We ran PBEsol on HSE06 bands with spin–orbit coupling on wurtzite ZnO in P63mc (-0.5% biaxial strain in the (0001) plane) and found that its direction-averaged μ$_{e}$ at 300 K is 301.8 cm²/(V s), its average in-plane electron mobility at 300 K (strain plane) is 321.3 cm²/(V s) and its 300 K electron mobility, perpendicular to the plane of strain is 262.6 cm²/(V s). When unstrained ZnO (zincite, P63mc) is measured, the electron mobility is 200 cm²/(V s) (lattice mobility).